1. amorphous phase of In-Ga-Zn-O with 5:1:6 cation stoichiometry, O atom (bonded to 2 In and 2 Zn; to 1 In and 3 Zn without the defect; 2.64 Å from the defect) at an O vacancy holding two H (charge +2; as one H on metal and a hydroxyl; the missing O was bonded to 1 In and 2 Zn; nearest metals Zn at 1.9 Å, Zn at 2.0 Å, In at 2.2 Å, Zn at 2.7 Å and Zn at 3.1 Å): r2SCAN (remark: such values missed their lab check; a learned potential made the glass) ¹⁷O QCC (C_Q) 1.53 MHz, electric field gradient asymmetry parameter 0.89
2. amorphous indium-zinc oxide (1:5 In:Zn), O atom (bonded to 1 In and 3 Zn; 3.83 Å from the defect) at interstitial H (charge +1; as a hydroxyl; nearest metals Zn at 2.4 Å, Zn at 2.4 Å, Zn at 2.5 Å, Zn at 2.6 Å and Zn at 2.7 Å): LAK on r2SCAN geometries (remark: such values missed their lab check; a learned potential made the glass; includes a lasting rearrangement of the glass; the sign means little, as η is near 1) ¹⁷O QCC (C_Q) -2.72 MHz